Simulation summary

LiHg2InS4 (space group I-4); r2SCAN+rVV10; calculated E_g^dir 1.27 eV
Hf8N (space group Pnnm); DFT (r2SCAN); enthalpy of formation -0.47 eV atom⁻¹
Cu2Ni2Mo3O12 (space group C2/c); r2SCAN+U; atomic volume 14.8 Å3/atom
YNi4In (space group P63mc); DFT (r2SCAN); ρ 8.50 g cm⁻³; E_compound − E_competing phases 23 meV/atom; energy of cohesion 4.53 eV atom⁻¹; N(E_F) 0.51 per eV per atom
Cs2Rh3Se4 (space group Fmmm); DFT (r2SCAN); enthalpy of formation -0.77 eV atom⁻¹
NaRhSi2O6 (space group C2/c); TASK; calculated TASK lowest direct band gap minus fundamental band gap 0.00 eV
CaVSi2O6 (space group C2/c); r2SCAN+U; atomic volume 11.3 Å3/atom
CoCr3Cl12 (space group R-3); r2SCAN+U+rVV10; sliding barrier ΔE_slide 0.93 meV Å⁻²
Sc2Rh3Ga9 (space group C2/c); DFT (r2SCAN); G-modulus 69 GPa; E 177 GPa
Rb2HgI2Cl2 (space group P21/m); r2SCAN+rVV10; enthalpy of formation -1.45 eV atom⁻¹
KLiO (space group Cmce); r2SCAN+rVV10; ρ 2.41 g cm⁻³; E_compound − E_competing phases 7 meV/atom; energy of cohesion 3.40 eV atom⁻¹
YbRh2Ge2(100) surface (space group P4/nmm); DFT (PBEsol); work function φ 4.14 eV